Simulation summary

formula  system  theory  deformation energy of the sheet [eV]
one Na atom on free-standing monolayer 1H-MoS2 with one S vacancy in the top face, under 2% biaxial tensile strain  transition-state structure for through-plane migration across the sheet  r2SCAN+rVV10  5.00
one Cd atom on a perfect, vacancy-free 1H-WS2 ML sheet (freestanding)  transition-state structure for through-plane migration across the sheet  r2SCAN+rVV10  8.89